First-principles data

| compound | space group | case | functional | remark | result |
|---|---|---|---|---|---|
| one Se atom on free-standing pristine monolayer h-BN | - | at the transition state for passing through | HSE06-D3(BJ) on r²SCAN+rVV10 geometries | bonds of the sheet break open | calculated electronic bandgap at the Gamma point (periodic sheet, 72 atoms) 4.40 eV |
| CC(O)O adsorbed on Ir(211) | - | - | rev-vdW-DF2 | - | q_ads (Bader) -0.88 e; ΔΦ upon adsorption (1 adsorbate per 1.09 nm²) 0.48 eV; highest harmonic vibrational frequency of the adsorbate 1738 cm-1 |
| Co at the coincidence interface between Ru(0001) and bilayer graphene | - | interfacial area of 0.82 nm² per solute, 13:16 surface-cell matching, rotated 13.9°, strains of -1% and -1% applied to the graphene | r²SCAN+rVV10 | not checked against measurements; an idealized interface, with no sites tried inside the graphene | solute segregation energy to the lowest-energy site from a substitutional site in bulk Ru (negative if bound) -0.57 eV |
| N on O's site in amorphous In-Zn oxide (In:Zn = 5:1) | - | at an O site originally bonded to In at 2.08 Å, In at 2.13 Å, In at 2.17 Å, In at 2.27 Å, Fermi level at the conduction band minimum, against ½N2 and ½O2 | DFT-r2SCAN | a learned potential made the glass; not checked against measurements, and a related check on crystals missed; a single hole may be bound too weakly; one site in one model | energy of formation for charge state 0 4.99 eV |
| Li2Ca | Fd-3m | r2SCAN-optimized geometry | HSE06 + Boltzmann transport with a constant relaxation time | the same calculation in r2SCAN missed its lab check on Hall coefficients for a constant mean free path | ordinary Hall coefficient R_0 in the weak-field limit at 295 K (negative for electron-like carriers) -1.71 ×10⁻¹⁰ m³/C |
| Pt (111), bare | - | reaction HfCp2Me2 → C12H15Hf* + H* (by C-H scission; HfCp2Me2 = bis(cyclopentadienyl)dimethylhafnium), surface cell area 1.07 nm² | r²SCAN+rVV10 | not checked against measurements; its electronic state is in doubt | energy of the adsorbed products relative to the separated reactants -2.71 eV |
| Mo(110)-(2×1) with 0.5 ML of O in threefold hollow sites | - | N atom (bonded to 2 C and Zr, and to Mo of the surface; one of 3 alike) of intact adsorbed ZrCp(NMe2)3, at a coverage of 0.89/nm² | r²SCAN ΔSCF on r²SCAN+rVV10 geometries | its lab check passed, but had no case like this; at best metastable, as a reacted form is lower | binding energy of the N 1s photoemission line (zero at the Fermi level, calibrated using one measured line) 397.89 eV |
| Si(111) surface with each outermost Si atom capped by one H atom | - | O atom (bonded to 2 Si of the surface) of reacted N2O (split into N2 (with no bond to the surface) and O (on Si)), at a coverage of 0.87/nm² | r²SCAN ΔSCF on r²SCAN+rVV10 geometries | not checked against measurements; other products may be lower | O 1s binding energy shift relative to O bonded to N in gas-phase N2O -5.99 eV; O 1s binding-energy shift excluding final-state relaxation, relative to O bound to N in gaseous N2O -2.62 eV; final-state relaxation contribution to the O 1s chemical shift from oxygen bonded to nitrogen in the free N2O molecule -3.37 eV |